Simulation summary

CrCoIr2 in Pmmn was studied in r2SCAN, where its sizes of spin moments (with spin-orbit coupling, Cr) equals 2.18 μB, its sizes of spin moments (with spin-orbit coupling, Co) equals 2.02 μB, its sizes of spin moments (with spin-orbit coupling, Ir) equals 0.49 μB and its net spin moment (with spin-orbit coupling) equals 0.62 μB per formula unit.

PdAl5 in I4/mcm, #140 was studied in r2SCAN, where its volume equals 17 Å³/atom.